Calculated properties

Task: estimate the r2SCAN result for ScGa2 (P6/mmm).
Answer: reflectance at a wavelength of 450 nm 57 %, reflectance at a wavelength of 550 nm 54 %, reflectance at a wavelength of 633 nm 54 % and reflectance at a wavelength of 650 nm 54 %

Q: What does r2SCAN give for calcium platinum gallium germanide (Ca₂Pt₄Ga₃Ge) (P-4m2)?
A: The reflectance at a wavelength of 450 nm is 57 %, the reflectance at a wavelength of 550 nm is 68 %, the reflectance at a wavelength of 633 nm is 69 % and the reflectance at a wavelength of 650 nm is 70 %.

Task: estimate the r2SCAN result for niobium molybdenum gallium carbide (NbMo₃Ga₂C₂) (P3m1).
Answer: reflectance at a wavelength of 450 nm 49 %, reflectance at a wavelength of 550 nm 44 %, reflectance at a wavelength of 633 nm 51 % and reflectance at a wavelength of 650 nm 54 %

Q: What does r2SCAN give for intermetallic ScPd₄Au (Cmmm)?
A: The reflectance at a wavelength of 450 nm is 57 %, the reflectance at a wavelength of 550 nm is 57 %, the reflectance at a wavelength of 633 nm is 54 % and the reflectance at a wavelength of 650 nm is 53 %.

Q: What does r2SCAN give for SrIr2Ga2 (Fddd)?
A: The reflectance at a wavelength of 450 nm is 48 %, the reflectance at a wavelength of 550 nm is 44 %, the reflectance at a wavelength of 633 nm is 43 % and the reflectance at a wavelength of 650 nm is 43 %.

Q: What does r2SCAN give for zirconium zinc nitride (Zr₃Zn₃N) (Fd-3m)?
A: The reflectance at a wavelength of 450 nm is 34 %, the reflectance at a wavelength of 550 nm is 48 %, the reflectance at a wavelength of 633 nm is 52 % and the reflectance at a wavelength of 650 nm is 53 %.

Task: estimate the r2SCAN result for HfTiFe2 (Fm-3m).
Answer: reflectance at a wavelength of 450 nm 57 %, reflectance at a wavelength of 550 nm 56 %, reflectance at a wavelength of 633 nm 56 % and reflectance at a wavelength of 650 nm 55 %

Q: What does r2SCAN give for intermetallic Hf₃Au₂Ga₄ (C2/m)?
A: The reflectance at a wavelength of 450 nm is 50 %, the reflectance at a wavelength of 550 nm is 51 %, the reflectance at a wavelength of 633 nm is 52 % and the reflectance at a wavelength of 650 nm is 53 %.

Task: estimate the r2SCAN result for lanthanum iron germanide (LaFeGe₃) (I4mm).
Answer: reflectance at a wavelength of 450 nm 53 %, reflectance at a wavelength of 550 nm 55 %, reflectance at a wavelength of 633 nm 53 % and reflectance at a wavelength of 650 nm 53 %

Task: estimate the r2SCAN result for intermetallic Ba₂Ag₄ZnGa₃ (P-4m2).
Answer: reflectance at a wavelength of 450 nm 64 %, reflectance at a wavelength of 550 nm 69 %, reflectance at a wavelength of 633 nm 67 % and reflectance at a wavelength of 650 nm 68 %

Task: estimate the r2SCAN result for intermetallic Ca₂Ag₃Zn₄Al (P-4m2).
Answer: reflectance at a wavelength of 450 nm 72 %, reflectance at a wavelength of 550 nm 79 %, reflectance at a wavelength of 633 nm 83 % and reflectance at a wavelength of 650 nm 83 %

Task: estimate the r2SCAN result for MgNi2Ge2 (I4/mmm).
Answer: reflectance at a wavelength of 450 nm 38 %, reflectance at a wavelength of 550 nm 53 %, reflectance at a wavelength of 633 nm 65 % and reflectance at a wavelength of 650 nm 65 %